{"compound": "NH₂/NH-terminated amorphous Si₃N₄ (4.3 NH₂/nm², 4.3 NH/nm²)", "system": "reaction [C5H7O2]* + Mo(CO)6 → [C5H7O2]Mo(CO)5* + CO at a full inhibitor layer of acetylacetone (enol) (bound by Hacac + NH2* → C5H7O2* + NH3; 3.4 per nm²), 1.16 nm² supercell, gas pressure 10 Pa", "method": "transition-state theory on rev-vdW-DF2//r2SCAN+rVV10", "remark": "not checked against measurements; its edge-sharing tetrahedra may be unusually reactive; one patch of a glass that a learned potential made; the slab has a lower form; with estimated vibrations", "activation energy for reaction out of the adsorbed state from the Arrhenius equation at 250 °C [eV]": 1.15, "log10 of the rate constant from the adsorbed state in s⁻¹ at 250 °C": 2.1, "log10 of the back-reaction rate constant in s⁻¹ at 250 °C": 9.3, "log10 of the fraction of impinging molecules that react at 250 °C": -11.4}
{"compound": "amorphous Al₂O₃ surface with an OH density of 7.2 nm⁻²", "system": "reaction [C4H7O2]* + Mo(CO)6 → [C4H7O2]Mo(CO)5* + CO at a full inhibitor layer of butanoic acid (bound by nPrCOOH + OH* → C4H7O2* + H2O; 4.5 per nm²), 1.11 nm² supercell, gas pressure 10 Pa", "method": "transition-state theory on ωB97M-V//r2SCAN+rVV10", "remark": "not checked against measurements; one patch of a glass that a learned potential made; the slab has a lower form; with estimated vibrations", "activation energy for reaction out of the adsorbed state from the Arrhenius equation at 250 °C [eV]": 1.59, "log10 of the rate constant from the adsorbed state in s⁻¹ at 250 °C": -3.0, "log10 of the back-reaction rate constant in s⁻¹ at 250 °C": 9.6, "log10 of the fraction of impinging molecules that react at 250 °C": -15.4}
{"compound": "SiO₂ (amorphous, Si-CH₃ surface density 4.1/nm²)", "system": "reaction C-H* + RuO4 → C-(RuO4·H)*, 1.45 nm² supercell, gas pressure 10 Pa", "method": "transition-state theory on HSE06-D3(BJ)//r2SCAN+rVV10", "remark": "r2SCAN+rVV10 missed its lab check on sticking probabilities; a lower, reacted state exists; may include the release of crowding strain; one patch of a glass that a learned potential made; the slab may have a lower form", "activation energy for reaction out of the adsorbed state from the Arrhenius equation at 250 °C [eV]": 1.20, "log10 of the rate constant from the adsorbed state in s⁻¹ at 250 °C": 0.0, "log10 of the back-reaction rate constant in s⁻¹ at 250 °C": -10.6, "log10 of the site-normalised forward rate (s⁻¹) at 250 °C, reverse step neglected": -5.8}
{"compound": "bare Ru(0001)", "system": "reaction Ru(EtCp)2 → C14H17Ru* + H* (by C-H scission; Ru(EtCp)2 = bis(ethylcyclopentadienyl)ruthenium) at a full inhibitor layer of butylamine (bound by BuNH2 → C4H10N* + ½ H2; 2.5 per nm²), less one molecule per cell,, 1.57 nm² cell, gas at 10 Pa", "method": "transition-state theory on optB88-vdW//r2SCAN+rVV10", "remark": "not checked against measurements; a higher saddle may lie on the way; an unconfirmed saddle; the inhibitors move aside, over an unknown barrier; with estimated vibrations", "activation energy for reaction out of the adsorbed state from the Arrhenius equation at 250 °C [eV]": 0.18, "log10 of the rate constant from the adsorbed state in s⁻¹ at 250 °C": 11.3, "log10 of the back-reaction rate constant in s⁻¹ at 250 °C": 0.0, "log10 of the fraction of impinging molecules that react at 250 °C": 0.0}